First-principles data

PbBi2CdO6 (R3) was studied in DFT-r2SCAN, where its electrons per atom (filled shells, Bi 6p) equals 1.4, its band centre from the valence band top (filled shells, Bi 6p) equals -3.32 eV, its electrons per atom (filled shells, Cd 4d) equals 9.9, its band centre from the valence band top (filled shells, Cd 4d) equals -6.57 eV, its electrons per atom (filled shells, O 2p) equals 5.0 and its band centre from the valence band top (filled shells, O 2p) equals -2.31 eV. Sr3Ga4Ge4 (C2/m) was studied in DFT-r2SCAN, where its colour CIELAB (L*) equals 75, its colour CIELAB (a*) equals 1, its colour CIELAB (b*) equals -1 and its colour CIELAB (C*) equals 1. Within r²SCAN+rVV10 shifted to the HSE06 gap, Os₂OCl₈ (C2/m, #12) is found to have a calculated onset above band gap of 0.13 eV, an onset of direct absorption at 10 per μm of 2.26 eV, a direct absorption at 589 nm of 3.7 per μm and an efficiency of an ideal solar cell 0.5 μm thick by direct absorption of 23.3 %. MoCrRh₆ (P4/mmm, #123) was studied in DFT-r2SCAN, where its states at the Fermi level per eV per atom of its element (Mo 4d) equals 0.64, its states at the Fermi level per eV per atom of its element (Cr 3d) equals 1.27 and its states at the Fermi level per eV per atom of its element (Rh 4d) equals 0.69. Sc8Co2Al (C2/m) was studied in DFT-r2SCAN, where its net magnetic moment equals 0.00 μB/atom. Within DFT-HSE06, La₂Zr₂O₅Se₂ (I4/mmm, #139) is found to have a calculated least direct gap of 2.76 eV, a calculated band gap with spin-orbit coupling of 2.59 eV and a calculated least direct gap with spin-orbit coupling of 2.59 eV. LaMg₂H₇ (P4₁2₁2, #92) was studied in DFT-r2SCAN, where its distance to the next valence band equals 0.00 eV. LaAlH₆ (R3̄m, #166) was studied in DFT-HSE06, where its calculated least direct gap equals 4.03 eV and its calculated band gap with spin-orbit coupling equals 3.36 eV.